Simulation summary

With r2SCAN, we obtain for CoMo6 [I4/mmm, #139] a density of states within about 0.4 eV of the Fermi level of 0.710 states/eV per atom, a spin polarisation near the Fermi level of 3.53 % and a largest spin moment on one atom of 1.926 μB.
Calculations on delafossite CoO2Pd with rMGGAC yield a density of states within about 0.4 eV of the Fermi level of 0.165 states/eV per atom.
Calculations on the neutral point defect V_Al (next to 2 N) in Al2As3Ga6N5 [P1, #1] (32 atoms per supercell) with r2SCAN+SOC yield a density of states within about 0.4 eV of the Fermi level of 0.095 states/eV per atom.
Calculations on the neutral point defect V_In in AsGaInN [Pmm2, #25] (32 atoms per supercell) with TM yield a density of states within about 0.4 eV of the Fermi level of 0.119 states/eV per atom.